Simulation summary

Q: What does PET-OMat-S (machine-learned potential) give for ordered K₀.₅Na₀.₅CdAs in #99?
A: The highest zone-centre vibration of the computed cell is 164.2 cm⁻¹.